Calculated properties

We ran r²SCAN on RbKNaAgF6 in F-43m (on the lattice of RbKNaCuF6) and found that its calculated band gap is 0.00 eV.
We ran HISS on CrTl in Fd-3m and found that its calculated band gap is 0.00 eV.